Calculated properties

Within DFT-PBEsol, RuHfSr2O6 (I4/m, #87) is found to have a net moment of 0.2 μB per atom.